First-principles data

At the DFT (r2SCAN) level, Zr4O2N3 (space group R-3m) shows a G of 88 GPa and a Young's modulus of 225 GPa.
According to DFT (r2SCAN), tetragonal Cs1 La1 Rh4 Si4 (space group P4/mmm) has a G of 40 GPa and a Young's modulus of 100 GPa.
At the DFT (r2SCAN) level, Sr$_{2}$ZnGe$_{3}$(PO$_{4}$)$_{6}$ (space group P1) shows a G of 49 GPa and a Young's modulus of 120 GPa.
According to DFT-PBEsol, Rh$_{3}$TlAl$_{2}$ (space group P4/mmm) has a G of 68 GPa and a Young's modulus of 181 GPa.
At the DFT (r2SCAN) level, Sr$_{19}$CuIn$_{12}$ (space group Pm) shows a G of 10 GPa and a Young's modulus of 26 GPa.
According to r²SCAN+U, PbCu6MnW8O32 (space group C2) has a G of 36 GPa and a Young's modulus of 99 GPa.
According to DFT-PBEsol, YHfN$_{2}$ (space group R-3m) has a G of 165 GPa and a Young's modulus of 398 GPa.
At the r²SCAN+U level, Fe$_{11}$Ti(PO$_{4}$)$_{8}$ (space group P1) shows a G of 43 GPa and a Young's modulus of 111 GPa.